Computed values

Within optB88-vdW//rev-vdW-DF2, Cp(ads) → cyclo[CCHCHCHCH](ads) + H(ads) on CoSi2(110) (Co/Si termination) (remark: the same calculation in rev-vdW-DF2 missed its lab check) is found to have an energy barrier for the surface reaction from the adsorbed initial state of 1.30 eV. Within GGA-PBEsol, HfSiTe in P4/nmm (r2SCAN-optimized geometry) (remark: without dispersion, so weakly bound layers or chains may lie too far apart) is found to have an average Fermi velocity of 7.14 ×10⁵ m/s. An In substitutional complexed with a Ga substitutional in Si (charge -1, spin 1/2, about C3v symmetry, nucleus: Ga with 3 Si at 2.36 to 2.37 Å and 1 In at 2.68 Å, part of the defect and with the most spin) was studied in HSE (remark: the isotropic part lacks core polarization), where its ⁶⁹Ga principal hyperfine coupling constant (smallest in magnitude) equals -53.3 MHz, its intermediate-magnitude principal value of the ⁶⁹Ga hyperfine tensor equals -53.3 MHz and its ⁶⁹Ga principal hyperfine coupling constant (largest in magnitude) equals 198 MHz. Within r²SCAN, a H interstitial complexed with Cd replacing Ga in GaN (charge 0, Cs symmetry, local vibrational mode: the 4th highest of 4, mostly of atoms other than the defect's H, in a phonon gap) (remark: its lab check passed, but had no case like this) is found to have a harmonic vibrational frequency of 407 cm⁻¹, a wavenumber ν̃ in the harmonic approximation for ²H on the defect's H site of 397 cm⁻¹ and a harmonic wavenumber after ¹⁴N → ¹⁵N isotope substitution at an N site 1.02 Å from the defect H atom of 396 cm⁻¹. the gas-phase dissociation P(iPr)Cl2 → PCl2 + iPr was studied in ωB97M-V//ωB97X-D3(BJ) (remark: not checked against measurements), where its ΔE_diss(0 K) equals 2.83 eV. the chlorine–bromine neutral-atom pair in isolation (lowest potential curve found, separated-atom asymptote set to zero) was studied in scalar-relativistic ωB97M-V (remark: not checked against measurements), where its V(r = 1.1 Å) equals 72.80 eV, its V(r = 1.2 Å) equals 45.99 eV, its V(r = 1.3 Å) equals 28.25 eV, its V(r = 1.4 Å) equals 16.65 eV, its V(r = 1.5 Å) equals 9.139 eV and its V(r = 1.6 Å) equals 4.331 eV. Within r²SCAN, an In atom (bonded to 5 O; 2.61 Å from the defect) at an O vacancy (charge +2; the missing O was bonded to 3 In; nearest metals In at 2.2 Å, In at 2.4 Å, In at 2.6 Å, In at 3.2 Å and In at 3.6 Å) in In2O3 in the amorphous state (remark: not checked against measurements; a learned potential made the glass; without the cell's charged background, about 0.2 eV higher per unit of positive charge; with the core hole its sign may differ) is found to have an initial-state contribution to the In 1s binding energy shift from the average over In atoms in the defect-free film of 0.10 eV and an In 1s binding energy shift without final-state effects, relative to the same atom in the absence of the defect of 0.44 eV. The etch step (*O)SiF3 + HF(g) + HF(g) → *OH + HF(g) + SiF4(g) (HF breaking the last Si-O back bond, with a second HF as the proton's relay; once the site has reacted with 1 HF) on a-SiO2, surface OH number density = 4.1 per nm² (reactant-state bonds at one Si centre: r(Si–F) = 1.56/1.57/1.57 Å, r(Si–O) = 1.59 Å, cell area = 1.45 nm²) was studied in transition-state theory on RPBE//r2SCAN+rVV10 (remark: r2SCAN+rVV10 missed its lab check on barriers; one patch of a glass that a learned potential made; one site of one small amorphous model; the surface is metastable, as it has a lower form), where its lg(k/s⁻¹) at 25 °C, reactant already adsorbed equals -13.4, its lg(k/s⁻¹) at 250 °C, reactant already adsorbed equals -2.6 and its lg(k/s⁻¹) at 600 °C, reactant already adsorbed equals 3.2. CH3CH2CH2CH adsorbed on Si-terminated hexagonal MoSi2(10-11) was studied in rev-vdW-DF2, where its smallest bond length between C of the adsorbate and Si of the surface equals 1.90 Å and its adsorbate C–C bond length equals 1.53 Å. Within scalar-relativistic r2SCAN, an isolated pair of neutral Cl and Cd atoms (lowest electronic state found, head-on collision, by centre-of-mass energy) (remark: not checked against measurements) is found to have a r_min(E = 1000 eV) of 0.572 Å and a r_min(E = 3000 eV) of 0.3885 Å. Within LAK on r2SCAN geometries, an O atom (bonded to 1 In and 3 Zn; 3.64 Å from the defect) at interstitial H (charge +1; as a hydroxyl; nearest metals Zn at 2.6 Å, In at 2.7 Å, Zn at 2.8 Å, In at 2.9 Å and In at 3.2 Å) in non-crystalline In-Zn oxide of metal composition In:Zn = 5:1 (remark: such values missed their lab check; a learned potential made the glass) is found to have a ¹⁷O NMR quadrupolar coupling parameter C_Q of -2.60 MHz. Within LDA, charge-compensated Er-doped tetragonal HfO2 (P42/nmc) with Er on 6.25% of cation sites and vacancies on 1.56% of O sites (coherent with the (111) plane of the polar phase at 0% biaxial strain, in its own most stable orientation, one SQS supercell (Hf30Er2O63)) (remark: not checked against measurements; the tetragonal cell is distorted, and is tetragonal only on average) is found to have a direction-averaged optical permittivity of 5.13.